Within rev-vdW-DF2, N2 on clean Ru(0001) (coverage 0.99 per nm², intact) is found to have a shortest bond from adsorbate N to surface Ru of 1.98 Å.